Computed values

Compound; Space group; Method; Mean density of states in a window of roughly ±0.4 eV centred on E_F [states/eV per atom]; Spin polarization around the Fermi energy [%]; Maximum site-projected spin moment [Bohr magnetons]
UPtGa; P-62m, #189; GGA-PBEsol; 1.820; 67.62; 1.755